## Ba2La3Te6 [C2/m]
r²SCAN+rVV10 results
elastic constant (C46): 11.7 GPa

## MnGaCr2Te6 [R3]
r²SCAN+rVV10 results
bulk modulus: 59 GPa